{"formula": "HCOOH* → HCOO* + H* on Ru(0001) precovered with 2.9 CH2CHCH2/nm²", "case": "cell cross-section 1.02 nm^2", "xc": "rev-vdW-DF2", "remark": "not checked against measurements", "ΔE_rxn (species adsorbed separately) [eV]": -1.26}
{"formula": "adsorbed Si3H8 reacting with adsorbed I to give adsorbed SiH3SiH2SiH2 plus adsorbed HI on the Si-terminated (110) surface of Mo3Si precovered with 5.9 I per nm²", "case": "cell cross-section 1.35 nm^2", "xc": "rev-vdW-DF2", "remark": "not checked against measurements; it may split as it lands", "ΔE_rxn (species adsorbed separately) [eV]": 0.40}
{"formula": "bare InP(110)", "case": "etch step *InCl2 + Cl2(g) → *InCl2-Cl + Cl (on 1 P), where Cl is shared with In (Cl2 splitting its Cl-Cl bond; once the site has reacted with 2 Cl2), 1.47 nm² cell", "xc": "r2SCAN+rVV10", "remark": "not checked against measurements; the reference surface relaxed to a lower form", "energy of the product relative to the separated reactants [eV]": -2.75}
{"formula": "amorphous carbon-doped silicon oxide (SiCOH) with a methyl/Si molar ratio of unity (represented by Si22C22O33H66)", "case": "reaction Si-CH3 + H2S → Si-SH + CH4 of one molecule with one Si-CH3 bond, for one 1.85 Å Si–C bond selected for low product energy, attacked Si coordinated by 2 O and 2 C, leaving C by 3 H and 1 Si, at 111°, 111° and 112° to the breaking bond", "xc": "rev-vdW-DF2 on r2SCAN+rVV10 geometries", "remark": "the same calculation in r2SCAN+rVV10 missed its lab check on reaction energies; the glass is a bond-switching model", "reaction energy (relative to the gas-phase molecule and pristine glass, by-product in the gas phase, negative if exothermic) [eV]": -0.78}